Simulation summary

Calculations on Ba(NH3)2(BH4)2 [Pnc2] with r2SCAN+rVV10 yield a spontaneous polarisation of 0.0 μC/cm², a switching barrier upper bound of 0.4 meV/atom, a polar well depth upper bound of 0.4 meV/atom and a non-polar reference's energy above the crystal of 0.4 meV/atom.

Calculations on nickel metavanadate (NiV₂O₆) [C2/m] with r2SCAN+U yield an energy above hull of 11 meV/atom and a density of 4.29 g/cm³.